Simulation summary

We ran HISS on the (100) facet of tetragonal TaNb$_5$W$_2$ [I4/mmm] (6.9 Å slab) and found that its calculated electronic band gap is 0.00 eV.